Computed values

1. m-hafnium oxide, P replacing O, charge 0, spin 1/2, on the O site with 3 Hf at a mean 2.08 Å, about C1 symmetry, nucleus: O with 3 Hf at 2.02 to 2.25 Å, 2.63 Å from the atom with the most spin: HSE06 (remark: this charge is never the stable one) l = 1 component of the spin population in the atom's PAW sphere 0.049 electrons
2. alpha-quartz SiO2 (space group P3221), Mg on Si's site next to N on O's site, charge -1, spin 1, about C1 symmetry, nucleus: O with 2 Si at 1.60 to 1.62 Å, 2.69 Å from the atom with the most spin: HSE06 l = 1 component of the spin population in the atom's PAW sphere 0.029 electrons